In experiments on unstrained CsBr (CsCl type, Pm-3m), the band gap is 7.3 eV (mostly low-temperature values). GLLB-SC predicts that CsBr (cesium bromide) in Pm3̄m (keeping the TlBr lattice) has a calculated band gap of 7.79 eV.
In the lab, unstrained GaN (cubic, F-43m) shows a band gap of 3.23 eV (300 K). HSE06@PBE gives zinc-blende gallium(III) nitride in F4̄3m (uniaxial strain ε = -0.8% along [110]) a calculated band gap of 3.01 eV.
HSE06 gives Sc₆C in P3̄1m a calculated band gap of 0.00 eV.
PBEsol+DMFT gives Fe₂PdAlC in P4/mmm a calculated band gap of 0.00 eV.
HISS predicts that C₁₀H₁₀Br₂N₂ in P1̄ (external pressure of 2 GPa) has a calculated band gap of 2.32 eV.
In experiments on unstrained YSe (Fm-3m), the band gap is 0 eV (a metal, no gap). M06-SX predicts that rock-salt yttrium monoselenide in Fm3̄m (uniaxial strain ε = -1.6% along [001]) has a calculated band gap of 0.00 eV.
AM05 predicts that Tl₂Al₂Se₃S in Pm has a calculated band gap of 1.76 eV.
SCAN predicts that Mg₂Ni₃Si Laves phase has a calculated band gap of 0.00 eV.
RS-DDH predicts that RbBeP in P6₃/mmc has a calculated band gap of 1.71 eV.
r²SCAN gives ZnLuAlSe₄ in I4̄ a calculated band gap of 2.92 eV.
LDA predicts that HgCdTe₂ in R3m has a calculated band gap of 0.00 eV.
r²SCAN gives Hf₂Ti₂PdCu in Cmmm (biaxial ε_∥ = -3.6%, (001) plane) a calculated band gap of 0.00 eV.